DFT results

When cleavage of the RhH–O bond in gas-phase Rh(O)H is calculated with r2SCAN-D4//ωB97X-D3(BJ) (remark: not checked against measurements), the energy required to break the bond at T = 0 K is 4.16 eV.
We ran PBE0-D3(BJ)//ωB97X-D3(BJ) on the gas-phase dissociation CoI(CO) → Co(CO) + I (remark: not checked against measurements) and found that its energy required to break the bond at T = 0 K is 3.59 eV.
We ran r2SCAN-D4//ωB97X-D3(BJ) on the gas-phase dissociation SiPhCl3 → SiCl3 + Ph (remark: not checked against measurements) and found that its energy required to break the bond at T = 0 K is 4.01 eV.
When the gas-phase dissociation MnCp → Mn + Cp is calculated with r2SCAN-D4//ωB97X-D3(BJ) (remark: not checked against measurements), the energy required to break the bond at T = 0 K is 2.87 eV.
We ran ωB97M-V//ωB97X-D3(BJ) on cleavage of the YO–Cl bond in gas-phase YOCl (remark: not checked against measurements) and found that its energy required to break the bond at T = 0 K is 4.79 eV.
When the gas-phase dissociation Si(NHSiMe3) → Si + NHSiMe3 is calculated with ωB97M-V//ωB97X-D3(BJ) (remark: not checked against measurements), the energy required to break the bond at T = 0 K is 4.63 eV.
When the gas-phase dissociation AlMe2(NSi2H6) → AlMe(NSi2H6) + CH3 is calculated with PBE0-D3(BJ)//ωB97X-D3(BJ) (remark: not checked against measurements), the energy required to break the bond at T = 0 K is 3.42 eV.
We ran ωB97M-V//ωB97X-D3(BJ) on the gas-phase dissociation tmeda → (CH3)2NCH2CH2N(CH2)CH3 + H (parent molecule: tetramethylethylenediamine) (remark: not checked against measurements) and found that its energy required to break the bond at T = 0 K is 3.85 eV.